Crystal & Symmetry & Functional & Remark & Energy of mixing ΔE_mix (reference states: Pb₄S₃ and Pb₄Se₃, both in space group R3̄m) [meV/atom] \\
\hline
Pb₄SeS₂ & C2/m & HISS & doubtful: it includes the strain energy of another functional's geometry & 1.062 \\